Calculated properties

Task: estimate the r²SCAN result for Y2Rh6Al3B (space group No. 187).
Answer: density 7.729 g/cm³, mean distance to the nearest neighbour 2.457 Å, lattice constant a 5.582 Å, lattice constant c 7.062 Å and mean distance from the Rh site to its 8 nearest neighbours 2.592 Å